trigonal Pt2PdTe6 (P-31m, #162), (10-10) slab, film thickness 12.1 Å
functional: HSE06
remark: doubtful: it includes the strain energy of another functional's geometry
surface energy: 0.79 J/m²

Ti5Ge2Sb (I4/mcm), neutral Ti interstitial, 32-atom cell
functional: HISS
density of states within about 0.4 eV of the Fermi level: 0.582 states/eV per atom

trigonal CsNaCd2Sb2 (P-3m1, #164), (11-20) slab, film thickness 12.1 Å
functional: HSE06
remark: doubtful: this k-mesh is coarse for a metal
ionization potential: 3.87 eV

trigonal Sn3Ge4C (P3m1, #156)
functional: optB88-vdW
density of states within about 0.4 eV of the Fermi level: 0.159 states/eV per atom

stannite Cu2CdSnS4, germanium at the sulfur position, 1-in-16 replacement
functional: PBEsol
remark: doubtful
net spin moment of the cell: 0.422 μB
largest spin moment on one atom: 0.067 μB

CuMnO2F2 (Cmmm)
functional: rVV10
density of states within about 0.4 eV of the Fermi level: 0.548 states/eV per atom
spin polarisation near the Fermi level: 53.93 %
largest spin moment on one atom: 2.526 μB

Mg4Rh3Cu (I4/mmm), (100) surface, 4.4 Å film
functional: r2SCAN+rVV10
density of states within about 0.2 eV of the Fermi level: 0.743 states/eV per atom

HfTa2C2 (Immm), (010) surface, 6.5 Å film
functional: r2SCAN
mean distance to the nearest neighbour: 2.153 Å
distance between the film's outermost nuclei: 4.630 Å
shortest distance between two atoms: 2.053 Å

rhombohedral YSc2Pd4In (R-3m, #166), lanthanum at the yttrium position, 1-in-4 replacement
functional: HSE06
density of states within about 0.4 eV of the Fermi level: 0.465 states/eV per atom

monoclinic Mn4Al3Ga9 (P2/m, #10)
functional: PBEsol
net moment: 0.24 μB per atom

cubic Cs2LiAlH6 (Fm-3m, #225)
functional: AM05
volume: 14.7 Å³ per atom

In2TeS4 (I4/m)
functional: HSE06
calculated widest gap near the Fermi level: 2.446 eV
calculated gap between filled and empty levels: 2.446 eV

rhombohedral Co7IrGe8 (R3, #146)
functional: PBEsol
volume: 12.3 Å³ per atom

rhombohedral Bi2Se3 (R-3m), Ga substituting for Bi, 1 in 14
functional: r2SCAN+D3(BJ)
lattice constant a: 4.131 Å
lattice constant c: 29.54 Å
mean distance from the doped site to its 6 nearest neighbours: 3.104 Å
change in volume per atom: -0.057 %

tetragonal FeRhCo2 (I-4m2, #119), (100) slab, film thickness 7.2 Å
functional: r2SCAN
density of states within about 0.2 eV of the Fermi level: 0.759 states/eV per atom
spin polarisation near the Fermi level: -61.14 %
largest spin moment on one atom: 3.307 μB

tetragonal In2GaN3 (P-4m2, #115), silicon at the indium position (site 3 of 3), 1-in-16 replacement
functional: r2SCAN
lattice constant a: 3.387 Å
lattice constant c: 14.47 Å
mean distance from the doped site to its 4 nearest neighbours: 1.792 Å
change in volume per atom: -1.800 %